B1 barium sulfide / r²SCAN / theoretical widest gap near the Fermi level: 2.579 eV / theoretical gap between filled and empty levels: 2.579 eV; vs experiment: band gap = 4.0 eV
Sc2F3Br3, Se substituting for Br in a sheet, 1 in 12 / r2SCAN+rVV10 / theoretical widest gap near the Fermi level: 1.905 eV / theoretical gap between filled and empty levels: 1.120 eV
willemite-II Si3N4 in I-43d, Ga substituting for Si, 16.7% Ga / GFN1-xTB (tight binding) / theoretical widest gap near the Fermi level: 4.208 eV / theoretical gap between filled and empty levels: 0.000 eV; vs experiment: undoped Si3N4 (amorphous): band gap = 5.0 eV (approximate value)
scandium aluminum nitride (ScAlN<sub>2</sub>) in C2/m, neutral aluminum monovacancy (site 2 of 2), 24-atom simulation cell / r2SCAN+D3(BJ)-ATM / theoretical widest gap near the Fermi level: 1.407 eV / theoretical gap between filled and empty levels: 0.000 eV
tungsten molybdenum oxide (WMoO<sub>6</sub>) in Amm2, neutral fluorine interstitial, 32-atom simulation cell / HSE06@PBE / theoretical widest gap near the Fermi level: 1.177 eV / theoretical gap between filled and empty levels: 1.177 eV / net spin moment of the cell: 1.002 μB / largest spin moment on one atom: 0.333 μB
Zn<sub>2</sub>STe in R3m / HSE06@PBE / theoretical widest gap near the Fermi level: 1.115 eV / theoretical gap between filled and empty levels: 1.115 eV; vs experiment: ZnS0.5Te0.5 (alloy): band gap = 2.36 eV
magnesium zinc selenide (MgZnSe<sub>2</sub>) in P3m1, substitutional bromine impurity at the selenium site (next to 4 Mg), 1 out of 16 / PBE / theoretical widest gap near the Fermi level: 1.341 eV / theoretical gap between filled and empty levels: 0.000 eV
zinc telluride (ZnTe) in R3m, substitutional chlorine impurity at the tellurium site, 25% Cl-doped, under +2% (111) epitaxial strain / PBE / theoretical widest gap near the Fermi level: 0.653 eV / theoretical gap between filled and empty levels: 0.000 eV; vs experiment: undoped ZnTe (zincblende, F-43m): band gap = 2.28 eV (300 K)
MgZnO2 in R-3m, neutral H interstitial, 28-atom cell / PBEsol / theoretical widest gap near the Fermi level: 2.354 eV / theoretical gap between filled and empty levels: 0.000 eV; vs experiment: Mg0.5Zn0.5O (alloy): band gap = 4.5 eV (film, metastable solid solution)
WS2, V substituting for W in a sheet, 14.3% V / HSE06 (remark: doubtful: the step to a band edge, which was taken from another method's bands, may not hold here) / theoretical widest gap near the Fermi level: 1.256 eV / theoretical gap between filled and empty levels: 0.322 eV
WMoS<sub>2</sub>Te<sub>2</sub> in P3m1, substitutional selenium impurity at the sulfur site (next to 3 W), 1 out of 8 / HSE06@PBE / theoretical widest gap near the Fermi level: 0.844 eV / theoretical gap between filled and empty levels: 0.844 eV
scandium indium nitride (ScInN<sub>2</sub>) in P3m1, substitutional oxygen impurity at the nitrogen site (next to 3 In and 1 Sc), (0001)-oriented, in-plane biaxial strain of +3.6%, 1 of 18 sites doped / r²SCAN / theoretical widest gap near the Fermi level: 1.102 eV / theoretical gap between filled and empty levels: 0.000 eV
SnSi4C5 in Cm, neutral C vacancy (site 4 of 5), 30-atom cell / r²SCAN / theoretical widest gap near the Fermi level: 0.674 eV / theoretical gap between filled and empty levels: 0.109 eV
Cs2HgS2 in P21/c / HSE06@PBE / theoretical widest gap near the Fermi level: 3.325 eV / theoretical gap between filled and empty levels: 3.325 eV
AlGaB<sub>2</sub>P<sub>4</sub> in P3m1, neutral gallium on the boron site (site 2 of 2), 32-atom simulation cell / HSE06@PBE (remark: doubtful) / theoretical widest gap near the Fermi level: 1.101 eV / theoretical gap between filled and empty levels: 1.101 eV
Mo4S3Se5 in P3m1 / r²SCAN / theoretical widest gap near the Fermi level: 0.678 eV / theoretical gap between filled and empty levels: 0.678 eV
rock-salt rubidium bromide in Fm-3m, neutral rubidium monovacancy, 32-atom simulation cell / r2SCANh / theoretical widest gap near the Fermi level: 5.170 eV / theoretical gap between filled and empty levels: 0.341 eV / largest spin moment on one atom: 0.084 μB; vs experiment: undoped RbBr (rocksalt, Fm-3m): band gap = 7.4 eV
SnGe<sub>4</sub>SeTe<sub>4</sub> in Cm, neutral germanium monovacancy (site 4 of 4), 30-atom simulation cell / LDA / theoretical widest gap near the Fermi level: 0.627 eV / theoretical gap between filled and empty levels: 0.000 eV
half-Heusler titanium cobalt antimonide in F-43m, neutral titanium on the antimony site, 24-atom simulation cell / r²SCAN (remark: doubtful) / theoretical widest gap near the Fermi level: 0.737 eV
Ga<sub>4</sub>Al<sub>2</sub>P<sub>3</sub>As<sub>3</sub> in P3m1, neutral phosphorus on the arsenic site (site 3 of 3), 36-atom simulation cell / HSE06 / theoretical widest gap near the Fermi level: 1.759 eV / theoretical gap between filled and empty levels: 1.759 eV
Pb2WMoO8 in C2, Ga substituting for Pb (site 1 of 2), 1 in 4 / HSE06@PBE / theoretical widest gap near the Fermi level: 1.521 eV / theoretical gap between filled and empty levels: 1.502 eV / net spin moment of the cell: 1 μB / largest spin moment on one atom: 0.333 μB
3C-germanium carbide, substitutional gallium impurity at the germanium site, 1 out of 16 / BLYP+D3 / theoretical widest gap near the Fermi level: 1.927 eV / theoretical gap between filled and empty levels: 0.000 eV
SnSi<sub>3</sub>C<sub>4</sub> in P3m1, substitutional nitrogen impurity at the carbon site (site 1 of 4), ε<sub>biaxial</sub> = -1.5%, strain plane (0001) in the ordered-cell basis, doping level 1/16 / PBEsol / theoretical widest gap near the Fermi level: 0.312 eV / theoretical gap between filled and empty levels: 0.000 eV
barium lanthanum tantalum oxide (Ba<sub>2</sub>LaTaO<sub>6</sub>) in R-3 / RPBE / theoretical widest gap near the Fermi level: 3.674 eV / theoretical gap between filled and empty levels: 3.674 eV